Simulation summary

The (100) surface of Te5Se in C2 (17.5 Å film) was studied in HSE06@PBE, where its electron affinity equals 4.57 eV.
The (110) surface of ThCoGa4 in Cmcm (4.0 Å film) was studied in DFT-r2SCAN, where its surface energy equals 1.29 J/m².
the TlVO₃(010) surface in Pbcm (t_film = 5.5 Å) was studied in DFT-PBEsol, where its surface energy equals 0.21 J/m².
Within DFT-r2SCAN, As incorporated on the Ge sublattice (As_Ge) in FeSi-type RhGe (sublattice concentration 1/16) is found to have a density of states within about 0.4 eV of the Fermi level of 0.253 states/eV per atom.